Computed values

Crystal; Symmetry; Case; Functional; Remark; Result
hafnium monosilicide; Pnma; hafnium interstitial (Hf_i); RPBE + transition-state theory with r²SCAN vibrations; "the same calculation in r2SCAN missed its lab check on diffusion in compounds; its lowest form is Hf on Si's site plus Si interstitial; a lower path may exist"; log10 Dd ∥ a (defect diffusivity in cm²/s, T = 300 °C) -19.2
SiH2I2 on unpassivated NiSi(010) in Pnma notation (short axis = b); -; coverage 0.89 per nm², reacted: split into SiH2 (on Ni and Si), I (on Ni) and I (on Si), 2 I-Si bonds opened; vdW-DF2; "not checked against measurements; the thin slab distorts; the surface is metastable, as it has a lower form; other products may be lower"; energy of reactive adsorption from the gas phase, negative for exothermic adsorption -1.68 eV
wurtzite ZnO; P63mc; S on O's site next to interstitial H, charge +1, Cs symmetry, atom: the defect's H, with 1 O as neighbours; r2SCAN; further local modes may be missing; "on-site force constant along the stiffest axis (all other atoms fixed) 42.2 eV/Å²; self-force constant along the middle principal axis with the rest of the lattice frozen 2.68 eV/Å²; on-site IFC (softest axis, other atoms fixed) 1.83 eV/Å²; EZP(H) − EZP(D) in the harmonic approximation 87 meV"
FSG (SiOF) with 7 at.% F (modeled as Si36F8O68); -; one H2O molecule, at one cell's bottleneck, in a ring of 11 Si and 11 O atoms, centred 1.96 Å from the nearest atom of the undisturbed glass, closest contact H to O 2.30 Å, at the transition state; r²SCAN+rVV10; the glass is a bond-switching model; "7th highest guest harmonic frequency in the frozen-host approximation 210 cm⁻¹; 8th highest guest harmonic frequency in the frozen-host approximation 130 cm⁻¹"
Ir(CH2CHCH) adsorbed on Si-terminated IrSi(011) (axes b < a < c); -; -; optB88-vdW//rev-vdW-DF2; the same calculation in rev-vdW-DF2 missed its lab check; formation energy referenced to solid Ir and gas-phase CH4 and H2 3.32 eV
[MoO2(C3H5O3)(OH)(H2O)] species in an aqueous medium; -; "octahedral, singlet, ligand bound by 1 alcohol O and 1 carboxyl O, protonated at carboxyl O; ligand, in any protonation state: L-lactate"; B3LYP-D4/C-PCM with 12 explicit outer waters; -; "mean bond length from Mo to the ligand's alcohol O 1.942 Å; average distance from molybdenum to the coordinated carboxyl oxygen 2.279 Å; average molybdenum–oxo bond length 1.715 Å; average Mo–OH bond length 1.922 Å; mean bond length ⟨Mo–Ow⟩ 2.375 Å; number of solute–outer water hydrogen bonds with the solute as donor 4"
amorphous hydrogenated silicon carbonitride (a-SiCN:H) containing 21 at.% hydrogen (Si46N32C26H28 model); -; one N2 molecule, at one cell's lowest site, centred 2.14 Å from the nearest atom of the undisturbed glass, closest contact N to H 2.34 Å; r²SCAN on r²SCAN+rVV10 geometries; "not checked against measurements; the glass is a bond-switching model; bonds of the glass change; for the intact gas, which may also react with the glass"; ΔE_sol (free gas → dissolved state, negative if exothermic) 0.05 eV
near-interfacial V_O defect containing 2 added H atoms, a-Al2O3 on a-InGa3Zn2O8; -; 0.3 Å into the amorphous InGa3Zn2O8 from interface 1; HSE06; "one site in one model; one charge is only metastable; the glass itself may hold the carrier; this method missed its lab check"; defect level (+2/0) above EV of a-InGa3Zn2O8 3.37 eV
third transition state in the aqueous cleavage of the Si-O bond of Si(OH)3-OTi(OH)3 (a cluster model of a silicate of Ti) by H3PO4; -; "3 further explicit waters, etchant at 1 mol/L, associative path; at this point: Si-O breaks and H transfer"; B3LYP-D4/C-PCM; -; "Si–O distance to the leaving group 2.280 Å; imaginary frequency (absolute value) 141 cm⁻¹"
CHC* → CH* + C* on Si-terminated tetragonal MoSi2(112); -; -; rev-vdW-DF2; "not checked against measurements; the surface itself rearranges"; reaction energy E_rxn, non-interacting separate adsorbates 0.61 eV
amorphous indium gallium zinc oxide with an atomic ratio of In:Ga:Zn = 5:1:3; -; "O atom (bonded to 1 In, 1 Ga and 2 Zn; to 2 In and 1 Ga without the defect; 3.41 Å from the defect) at interstitial H (charge -1; as a hydroxyl; nearest metals In at 2.5 Å, In at 2.6 Å, In at 2.6 Å, In at 2.7 Å and Zn at 3.4 Å)"; r2SCAN; "not checked against measurements; a learned potential made the glass; it may ionize in a larger cell; metals trap two of the electrons, and in HSE06 such forms are almost never as stable as charge +1; includes a lasting rearrangement of the glass; without the cell's charged background, about 0.2 eV higher per unit of positive charge; with the core hole its sign may differ"; "O 1s BE shift (initial state only) vs. mean O BE of the defect-free film -0.54 eV; initial-state chemical shift of the O 1s XPS binding energy from the same atom's defect-free value -0.34 eV"
gas-phase ion-pair formation e⁻ + EtNH2 → CH2NH2⁺ + CH3⁻ + e⁻; -; parent molecule: ethylamine; B2GP-PLYP-D3(BJ)//ωB97X-D3(BJ); not checked against measurements; 0 K thermochemical threshold energy 9.67 eV
otherwise H-covered Si(001)-2×1; -; reaction Si2H6(g) → Si2H5* + H* (dissociative adsorption) at neighbouring atoms of two dimers in one row (bare Si and bare Si), 2.36 nm² cell; rev-vdW-DF2//r²SCAN+rVV10; not checked against measurements; "adsorption energy of the reactant before it reacts (negative values mean binding) -0.51 eV; reaction energy relative to the separated reactants -2.60 eV"
ThCr2Si2-type Pd2LaAs2; -; r2SCAN structure; HSE06; -; vF (Fermi-surface average) 7.96 ×10⁵ m/s
amorphous indium gallium zinc oxide with an atomic ratio of In:Ga:Zn = 1:4:1; -; "O atom (neighbours Ga at 1.82 Å (which has 4 O), Ga at 1.85 Å (4 O), Zn at 2.05 Å (5 O); 2.32 Å from the defect) at interstitial H (charge 0; as H on metal; nearest metals Zn at 1.7 Å, Ga at 2.1 Å, Ga at 2.6 Å, Ga at 2.7 Å and Ga at 3.1 Å)"; LAK on r²SCAN geometries; "a learned potential made the glass; this form is never the stable one in HSE06"; "oxygen-17 isotropic hyperfine coupling (HFC) -44.3 MHz; ¹⁷O hyperfine principal value (smallest in magnitude) -28.3 MHz; ¹⁷O HFC tensor principal value of intermediate magnitude -28.6 MHz; ¹⁷O hyperfine coupling Azz (largest-magnitude principal value) -76.1 MHz"
pair of neutral Ca and Cs atoms in vacuum; -; lowest electronic state found; scalar-relativistic r²SCAN; -; "highest occupied molecular orbital energy at a separation of 0.6 Å -3.16 eV; highest occupied molecular orbital energy at a separation of 0.7 Å -2.74 eV; highest occupied molecular orbital energy at a separation of 0.8 Å -2.87 eV; highest occupied molecular orbital energy at a separation of 0.9 Å -2.99 eV; highest occupied molecular orbital energy at a separation of 1 Å -3.32 eV; highest occupied molecular orbital energy at a separation of 1.1 Å -3.70 eV"
pair of neutral N and Mg atoms in vacuum; -; lowest electronic state found, relative to the separate atoms; scalar-relativistic r²SCAN; not checked against measurements; "pair potential V(r) at r = 0.7 Å 81.77 eV; pair potential V(r) at r = 0.8 Å 52.49 eV; pair potential V(r) at r = 0.9 Å 35.24 eV; pair potential V(r) at r = 1 Å 24.06 eV; pair potential V(r) at r = 1.1 Å 16.23 eV; pair potential V(r) at r = 1.2 Å 10.57 eV"
Ru(0001) (clean surface); -; "surface Ru atom (bonded to 9 Ru, and to Cl of the adsorbate; level with the adsorbate-free surface's top heavy atom; one of 7 alike) beside reacted Si2Cl6 (split into ClSi (on Ru), 3 × Cl (on Ru) and Cl2Si (on Ru)), coverage 0.99 per nm²"; PBEsol ΔSCF on r²SCAN+rVV10 geometries; "its lab check passed, but had no case like this; other products may be lower"; "Ru 3d5/2 binding energy (referenced to the Fermi level, calibrated to one measured line) 279.74 eV; Ru 3d5/2 relative binding energy (substrate line set to zero) -0.25 eV"
sapphire (aluminium oxide); -; germanium dopant on an aluminum site (GeAl), charge 0, spin 1/2, about C3 symmetry, nucleus: Al with 6 O at 1.84 to 1.99 Å, 3.46 Å from the atom with the most spin, mean of 3 alike; HSE06; this charge is never the stable one; "²⁷Al quadrupolar coupling constant -3.19 MHz; EFG asymmetry (Vxx − Vyy)/Vzz 0.70; Voronoi atomic spin population ρ 0.002 electrons; p-orbital spin population in the atom's PAW sphere 0.001 electrons; d contribution to the site's PAW-sphere spin magnetisation 0.001 electrons"
low-k OSG Si-O scission by HF2⁻(aq) with NH4⁺(aq) (cluster model Si(OSiH3)2(CH3)-OSiH3); -; 3 further explicit waters, etchant at 1 mol/L, its parts already together, associative path; LC-ωPBE-D3(BJ)/SMD//B3LYP-D4; "this method missed its lab check; the change with temperature is unreliable"; log10 of the Eyring rate constant per bond (s⁻¹) at 80 °C and 1 M preassociated etchant 1.1
gaseous CF3COMe; -; name: 1,1,1-trifluoroacetone; ωB97X-D3(BJ); -; energy of zero-point vibrations 1.681 eV
amorphous In-Ga-O with In:Ga = 1:1; -; "O atom (neighbours Ga at 1.82 Å (which has 4 O), Ga at 2.05 Å (5 O), In at 2.19 Å (5 O); 2.48 Å from the defect) at an O vacancy holding one H (charge -1; as H on metal; the missing O was bonded to 1 In and 2 Ga; nearest metals In at 1.5 Å, Ga at 1.7 Å, Ga at 2.7 Å, Ga at 3.5 Å and In at 3.7 Å)"; LAK ΔSCF on r²SCAN geometries; "not checked against measurements; a learned potential made the glass; metals trap two of the electrons, and in HSE06 such forms are almost never as stable as charge +1; without the cell's charged background, about 0.2 eV higher per unit of positive charge"; EB(O 1s) − ⟨EB(O 1s, defect-free film)⟩ -0.59 eV
a-InGaZnO4 cooled at a rate of 3 × 10¹² K/s; -; "H atom (neighbours In at 1.81 Å (which has 5 O), Zn at 1.81 Å (4 O); nearest O at 2.63 and 2.86 Å) at an O vacancy holding one H (charge 0; as H on metal; the missing O was bonded to 1 In, 1 Ga and 1 Zn; nearest metals Zn at 1.7 Å, In at 2.0 Å, Ga at 2.4 Å, Ga at 3.4 Å and Ga at 3.6 Å)"; HSE06 on r²SCAN geometries; "not checked against measurements; a learned potential made the glass; this form is never the stable one in HSE06"; "¹H Fermi contact hyperfine coupling 5.1 MHz; weakest principal hyperfine coupling to the hydrogen-1 nucleus 4.0 MHz; middle eigenvalue of the ¹H hyperfine matrix (ordered by magnitude) 4.5 MHz; ¹H hyperfine interaction along the principal axis of strongest coupling 6.7 MHz"
freestanding (11-20)-oriented film of wurtzite GaN (P63mc, 10 cation layers thick); -; in-plane lattice relaxed, with areas as cut, bare; r²SCAN+rVV10; "the same calculation in HSE06 missed its lab check; the k-mesh can miss a band edge"; bulk-referenced ionization potential (average of the two surfaces) 6.09 eV